Simulation summary

Task: estimate the AMSET without the carriers' screening of phonons (r²SCAN's bands fitted to HSE06's, with spin-orbit coupling) result for Sn3TeSe2 (Pnma) (temperature: 600, bands: hse06, carriers: electrons, doping: 19).
Answer: AMSET-calculated electron mobility μe at 600 K 108 cm²/Vs, electron mobility μe at 600 K along the second-highest-mobility axis (AMSET) 106 cm²/Vs, Fröhlich scattering fraction for electrons in the impurity-free crystal at 600 K 95 %, polar optical phonon scattering rate of electrons in the pure crystal at 600 K 68.3 per ps, μe (n = 10¹⁹ cm⁻³, 600 K, AMSET) 88 cm²/Vs and AMSET n-type conductivity at 600 K for n = 10¹⁹ cm⁻³ 141 S/cm

Task: estimate the AMSET without the carriers' screening of phonons (r²SCAN's bands fitted to HSE06's, with spin-orbit coupling) result for TlBiS2 (thallium bismuth sulfide) (R-3m) (temperature: 600, bands: hse06, carriers: electrons, doping: 19).
Answer: AMSET-calculated electron mobility μe at 600 K 85 cm²/Vs, electron mobility μe at 600 K along the second-highest-mobility axis (AMSET) 99 cm²/Vs, Fröhlich scattering fraction for electrons in the impurity-free crystal at 600 K 98 %, polar optical phonon scattering rate of electrons in the pure crystal at 600 K 115.7 per ps, μe (n = 10¹⁹ cm⁻³, 600 K, AMSET) 67 cm²/Vs and AMSET n-type conductivity at 600 K for n = 10¹⁹ cm⁻³ 107 S/cm

Q: What does AMSET without the carriers' screening of phonons (r²SCAN's bands fitted to HSE06's, with spin-orbit coupling) give for Si2Te3 (C2) (temperature: 600, bands: hse06, carriers: electrons, doping: 19)?
A: The AMSET-calculated electron mobility μe at 600 K is 44 cm²/Vs, the electron mobility μe at 600 K along the second-highest-mobility axis (AMSET) is 37 cm²/Vs, the Fröhlich scattering fraction for electrons in the impurity-free crystal at 600 K is 90 %, the polar optical phonon scattering rate of electrons in the pure crystal at 600 K is 58.6 per ps, the μe (n = 10¹⁹ cm⁻³, 600 K, AMSET) is 30 cm²/Vs and the AMSET n-type conductivity at 600 K for n = 10¹⁹ cm⁻³ is 48 S/cm.

Q: What does AMSET (r²SCAN's bands fitted to HSE06's, with spin-orbit coupling) give for Hf2KSbS6 (C2/m) (temperature: 600, bands: hse06, carriers: electrons, doping: 21)?
A: The AMSET-calculated electron mobility μe at 600 K is 1 cm²/Vs, the electron mobility μe at 600 K along the second-highest-mobility axis (AMSET) is 2 cm²/Vs, the Fröhlich scattering fraction for electrons in the impurity-free crystal at 600 K is 97 %, the polar optical phonon scattering rate of electrons in the pure crystal at 600 K is 646.7 per ps, the n-type mobility μ from AMSET (10²¹ carriers/cm³, 600 K) is 5 cm²/Vs and the AMSET-predicted electronic conductivity at 10²¹ electrons/cm³ and 600 K is 791 S/cm.

Task: estimate the AMSET without the carriers' screening of phonons (r²SCAN's bands fitted to HSE06's, with spin-orbit coupling) result for GeSiTe3 (C2) (temperature: 600, bands: hse06, carriers: electrons, doping: 19).
Answer: AMSET-calculated electron mobility μe at 600 K 22 cm²/Vs, electron mobility μe at 600 K along the second-highest-mobility axis (AMSET) 19 cm²/Vs, Fröhlich scattering fraction for electrons in the impurity-free crystal at 600 K 81 %, polar optical phonon scattering rate of electrons in the pure crystal at 600 K 76.3 per ps, μe (n = 10¹⁹ cm⁻³, 600 K, AMSET) 17 cm²/Vs and AMSET n-type conductivity at 600 K for n = 10¹⁹ cm⁻³ 27 S/cm

Task: estimate the AMSET without the carriers' screening of phonons (r²SCAN's bands fitted to HSE06's, with spin-orbit coupling) result for MgCd2ZnAs4 (P21) (temperature: 600, bands: hse06, carriers: electrons, doping: 19).
Answer: AMSET-calculated electron mobility μe at 600 K 106 cm²/Vs, electron mobility μe at 600 K along the second-highest-mobility axis (AMSET) 107 cm²/Vs, Fröhlich scattering fraction for electrons in the impurity-free crystal at 600 K 96 %, polar optical phonon scattering rate of electrons in the pure crystal at 600 K 55.1 per ps, μe (n = 10¹⁹ cm⁻³, 600 K, AMSET) 93 cm²/Vs and AMSET n-type conductivity at 600 K for n = 10¹⁹ cm⁻³ 149 S/cm

Task: estimate the AMSET without the carriers' screening of phonons (r²SCAN's bands fitted to HSE06's, with spin-orbit coupling) result for RuSbAs (P2_1/c) (temperature: 600, bands: hse06, carriers: electrons, doping: 19).
Answer: AMSET-calculated electron mobility μe at 600 K 48 cm²/Vs, electron mobility μe at 600 K along the second-highest-mobility axis (AMSET) 56 cm²/Vs, Fröhlich scattering fraction for electrons in the impurity-free crystal at 600 K 95 %, polar optical phonon scattering rate of electrons in the pure crystal at 600 K 53.1 per ps, μe (n = 10¹⁹ cm⁻³, 600 K, AMSET) 44 cm²/Vs and AMSET n-type conductivity at 600 K for n = 10¹⁹ cm⁻³ 70 S/cm

Task: estimate the AMSET without the carriers' screening of phonons (r²SCAN's bands fitted to HSE06's, with spin-orbit coupling) result for CaZn2As2 (P-3m1) (temperature: 600, bands: hse06, carriers: electrons, doping: 19).
Answer: AMSET-calculated electron mobility μe at 600 K 68 cm²/Vs, electron mobility μe at 600 K along the second-highest-mobility axis (AMSET) 96 cm²/Vs, Fröhlich scattering fraction for electrons in the impurity-free crystal at 600 K 87 %, polar optical phonon scattering rate of electrons in the pure crystal at 600 K 84.3 per ps, μe (n = 10¹⁹ cm⁻³, 600 K, AMSET) 58 cm²/Vs and AMSET n-type conductivity at 600 K for n = 10¹⁹ cm⁻³ 93 S/cm

Q: What does AMSET without the carriers' screening of phonons (r²SCAN's bands fitted to HSE06's, with spin-orbit coupling) give for chalcopyrite SnMgAs2 (I-42d) (temperature: 600, bands: hse06, carriers: electrons, doping: 19)?
A: The AMSET-calculated electron mobility μe at 600 K is 549 cm²/Vs, the electron mobility μe at 600 K along the second-highest-mobility axis (AMSET) is 523 cm²/Vs, the Fröhlich scattering fraction for electrons in the impurity-free crystal at 600 K is 94 %, the polar optical phonon scattering rate of electrons in the pure crystal at 600 K is 23.4 per ps, the μe (n = 10¹⁹ cm⁻³, 600 K, AMSET) is 283 cm²/Vs and the AMSET n-type conductivity at 600 K for n = 10¹⁹ cm⁻³ is 453 S/cm.

Q: What does AMSET, without screening, in r²SCAN with spin-orbit coupling give for BiRhTi (F-43m) (temperature: 600, carriers: electrons, doping: 19)?
A: The AMSET-calculated electron mobility μe at 600 K is 7 cm²/Vs, the n-type Seebeck coefficient S (10¹⁹ cm⁻³, 600 K, AMSET) is -599 μV/K and the peak n-type thermoelectric power factor S²σ at 600 K from AMSET is 40.3 μW/(cm K²).

Task: estimate the AMSET without the carriers' screening of phonons (r²SCAN's bands fitted to HSE06's, with spin-orbit coupling) result for Bi2CdYBaLi5Sb2 (P3m1) (temperature: 600, bands: hse06, carriers: electrons, doping: 19).
Answer: AMSET-calculated electron mobility μe at 600 K 23 cm²/Vs, electron mobility μe at 600 K along the second-highest-mobility axis (AMSET) 29 cm²/Vs, Fröhlich scattering fraction for electrons in the impurity-free crystal at 600 K 94 %, polar optical phonon scattering rate of electrons in the pure crystal at 600 K 130.9 per ps, μe (n = 10¹⁹ cm⁻³, 600 K, AMSET) 22 cm²/Vs and AMSET n-type conductivity at 600 K for n = 10¹⁹ cm⁻³ 76 S/cm

Task: estimate the AMSET without the carriers' screening of phonons (r²SCAN's bands fitted to HSE06's, with spin-orbit coupling) result for Cu2CdSiTe2S2 (C2).
Answer: AMSET-calculated electron mobility μe at 600 K 180 cm²/Vs, n-type Seebeck coefficient S (10¹⁹ cm⁻³, 600 K, AMSET) -185 μV/K, electron mobility μe at 600 K along the second-highest-mobility axis (AMSET) 187 cm²/Vs, polar optical phonon scattering rate of electrons in the pure crystal at 600 K 45.0 per ps, Fröhlich scattering fraction for electrons in the impurity-free crystal at 600 K 93 % and AMSET n-type conductivity at 600 K for n = 10¹⁹ cm⁻³ 191 S/cm

Task: estimate the AMSET without the carriers' screening of phonons (r²SCAN's bands fitted to HSE06's, with spin-orbit coupling) result for 2H-MoTe2 (P63/mmc).
Answer: AMSET-calculated electron mobility μe at 600 K 207 cm²/Vs, peak n-type thermoelectric power factor S²σ at 600 K from AMSET 115.0 μW/(cm K²), n-type Seebeck coefficient S (10¹⁹ cm⁻³, 600 K, AMSET) -478 μV/K, ZT at optimal n-type doping (T = 600 K, assumed κL) 2.90, electron mobility μe at 600 K along the second-highest-mobility axis (AMSET) 209 cm²/Vs and polar optical phonon scattering rate of electrons in the pure crystal at 600 K 12.3 per ps

Q: What does AMSET without the carriers' screening of phonons (r²SCAN's bands fitted to HSE06's, with spin-orbit coupling) give for RaCd2Sb2 (Pnma) (temperature: 600, bands: hse06, carriers: electrons, doping: 19)?
A: The AMSET-calculated electron mobility μe at 600 K is 79 cm²/Vs, the electron mobility μe at 600 K along the second-highest-mobility axis (AMSET) is 62 cm²/Vs, the Fröhlich scattering fraction for electrons in the impurity-free crystal at 600 K is 93 %, the polar optical phonon scattering rate of electrons in the pure crystal at 600 K is 79.2 per ps, the μe (n = 10¹⁹ cm⁻³, 600 K, AMSET) is 71 cm²/Vs and the AMSET n-type conductivity at 600 K for n = 10¹⁹ cm⁻³ is 115 S/cm.

Task: estimate the AMSET without the carriers' screening of phonons (r²SCAN's bands fitted to HSE06's, with spin-orbit coupling) result for AuAgSiSe3 (Cc).
Answer: AMSET-calculated electron mobility μe at 600 K 34 cm²/Vs, n-type Seebeck coefficient S (10¹⁹ cm⁻³, 600 K, AMSET) -290 μV/K, electron mobility μe at 600 K along the second-highest-mobility axis (AMSET) 27 cm²/Vs, polar optical phonon scattering rate of electrons in the pure crystal at 600 K 92.5 per ps, Fröhlich scattering fraction for electrons in the impurity-free crystal at 600 K 88 % and ratio of the maximum n-type power factor along the best axis to the worst-axis power factor at the same carrier concentration (AMSET, 600 K) 1.8

Q: What does AMSET without the carriers' screening of phonons (r²SCAN's bands fitted to HSE06's, with spin-orbit coupling) give for Sb2Se3 (C2/m) (temperature: 600, bands: hse06, carriers: electrons, doping: 19)?
A: The AMSET-calculated electron mobility μe at 600 K is 68 cm²/Vs, the electron mobility μe at 600 K along the second-highest-mobility axis (AMSET) is 89 cm²/Vs, the Fröhlich scattering fraction for electrons in the impurity-free crystal at 600 K is 94 %, the polar optical phonon scattering rate of electrons in the pure crystal at 600 K is 101.0 per ps, the μe (n = 10¹⁹ cm⁻³, 600 K, AMSET) is 63 cm²/Vs and the AMSET n-type conductivity at 600 K for n = 10¹⁹ cm⁻³ is 101 S/cm.

Q: What does AMSET without the carriers' screening of phonons (r²SCAN's bands fitted to HSE06's, with spin-orbit coupling) give for ScCuBaS3 (Cmcm)?
A: The AMSET-calculated electron mobility μe at 600 K is 10 cm²/Vs, the peak n-type thermoelectric power factor S²σ at 600 K from AMSET is 3.9 μW/(cm K²), the n-type Seebeck coefficient S (10¹⁹ cm⁻³, 600 K, AMSET) is -333 μV/K, the ZT at optimal n-type doping (T = 600 K, assumed κL) is 0.19, the electron mobility μe at 600 K along the second-highest-mobility axis (AMSET) is 7 cm²/Vs and the polar optical phonon scattering rate of electrons in the pure crystal at 600 K is 271.7 per ps.

Q: What does AMSET without the carriers' screening of phonons (r²SCAN's bands fitted to HSE06's, with spin-orbit coupling) give for Ga3CuP2Se2 (P-4m2)?
A: The AMSET-calculated electron mobility μe at 600 K is 301 cm²/Vs, the peak n-type thermoelectric power factor S²σ at 600 K from AMSET is 20.7 μW/(cm K²), the n-type Seebeck coefficient S (10¹⁹ cm⁻³, 600 K, AMSET) is -243 μV/K, the ZT at optimal n-type doping (T = 600 K, assumed κL) is 0.74, the electron mobility μe at 600 K along the second-highest-mobility axis (AMSET) is 320 cm²/Vs and the polar optical phonon scattering rate of electrons in the pure crystal at 600 K is 27.6 per ps.

Task: estimate the AMSET without the carriers' screening of phonons (r²SCAN's bands fitted to HSE06's, with spin-orbit coupling) result for InGeSe (R-3m).
Answer: AMSET-calculated electron mobility μe at 600 K 786 cm²/Vs, n-type Seebeck coefficient S (10¹⁹ cm⁻³, 600 K, AMSET) -110 μV/K, electron mobility μe at 600 K along the second-highest-mobility axis (AMSET) 785 cm²/Vs, polar optical phonon scattering rate of electrons in the pure crystal at 600 K 22.7 per ps, Fröhlich scattering fraction for electrons in the impurity-free crystal at 600 K 94 % and AMSET n-type conductivity at 600 K for n = 10¹⁹ cm⁻³ 657 S/cm

Task: estimate the AMSET without the carriers' screening of phonons (r²SCAN's bands fitted to HSE06's, with spin-orbit coupling) result for Th3P4 (thorium(IV) phosphide) (I-43d) (temperature: 600, bands: hse06, carriers: electrons, doping: 19).
Answer: AMSET-calculated electron mobility μe at 600 K 108 cm²/Vs, electron mobility μe at 600 K along the second-highest-mobility axis (AMSET) 108 cm²/Vs, Fröhlich scattering fraction for electrons in the impurity-free crystal at 600 K 97 %, polar optical phonon scattering rate of electrons in the pure crystal at 600 K 47.9 per ps, μe (n = 10¹⁹ cm⁻³, 600 K, AMSET) 96 cm²/Vs and AMSET n-type conductivity at 600 K for n = 10¹⁹ cm⁻³ 155 S/cm

Q: What does AMSET without the carriers' screening of phonons (r²SCAN's bands fitted to HSE06's, with spin-orbit coupling) give for IrRhS3 (Pca2_1) (temperature: 600, bands: hse06, carriers: electrons, doping: 19)?
A: The AMSET-calculated electron mobility μe at 600 K is 50 cm²/Vs, the electron mobility μe at 600 K along the second-highest-mobility axis (AMSET) is 59 cm²/Vs, the Fröhlich scattering fraction for electrons in the impurity-free crystal at 600 K is 72 %, the polar optical phonon scattering rate of electrons in the pure crystal at 600 K is 18.8 per ps, the μe (n = 10¹⁹ cm⁻³, 600 K, AMSET) is 32 cm²/Vs and the AMSET n-type conductivity at 600 K for n = 10¹⁹ cm⁻³ is 51 S/cm.

Task: estimate the AMSET without the carriers' screening of phonons (r²SCAN's bands fitted to HSE06's, with spin-orbit coupling) result for TaCu2AgTe4 (P-42m) (temperature: 600, bands: hse06, carriers: electrons, doping: 19).
Answer: AMSET-calculated electron mobility μe at 600 K 26 cm²/Vs, electron mobility μe at 600 K along the second-highest-mobility axis (AMSET) 30 cm²/Vs, Fröhlich scattering fraction for electrons in the impurity-free crystal at 600 K 80 %, polar optical phonon scattering rate of electrons in the pure crystal at 600 K 37.6 per ps, μe (n = 10¹⁹ cm⁻³, 600 K, AMSET) 17 cm²/Vs and AMSET n-type conductivity at 600 K for n = 10¹⁹ cm⁻³ 28 S/cm

Q: What does AMSET without the carriers' screening of phonons (r²SCAN's bands fitted to HSE06's, with spin-orbit coupling) give for AuGaTe2 (Ibam) (temperature: 600, bands: hse06, carriers: electrons, doping: 19)?
A: The AMSET-calculated electron mobility μe at 600 K is 280 cm²/Vs, the electron mobility μe at 600 K along the second-highest-mobility axis (AMSET) is 320 cm²/Vs, the Fröhlich scattering fraction for electrons in the impurity-free crystal at 600 K is 97 %, the polar optical phonon scattering rate of electrons in the pure crystal at 600 K is 28.8 per ps, the μe (n = 10¹⁹ cm⁻³, 600 K, AMSET) is 183 cm²/Vs and the AMSET n-type conductivity at 600 K for n = 10¹⁹ cm⁻³ is 293 S/cm.

Q: What does AMSET without the carriers' screening of phonons (r²SCAN's bands fitted to HSE06's, with spin-orbit coupling) give for α-mercury sulfide (P3_121) (temperature: 600, bands: hse06, carriers: electrons, doping: 19)?
A: The AMSET-calculated electron mobility μe at 600 K is 14 cm²/Vs, the electron mobility μe at 600 K along the second-highest-mobility axis (AMSET) is 10 cm²/Vs, the Fröhlich scattering fraction for electrons in the impurity-free crystal at 600 K is 98 %, the polar optical phonon scattering rate of electrons in the pure crystal at 600 K is 242.9 per ps, the μe (n = 10¹⁹ cm⁻³, 600 K, AMSET) is 13 cm²/Vs and the AMSET n-type conductivity at 600 K for n = 10¹⁹ cm⁻³ is 21 S/cm.